1. DyMgCo (Cmcm): r²SCAN density 6.28 g/cm³, energy above competing phases 0 meV/atom, states at Fermi level 0.44 per eV per atom
2. NdCu4Ag (F-43m): r²SCAN density 9.08 g/cm³, energy above competing phases -13 meV/atom, states at Fermi level 0.42 per eV per atom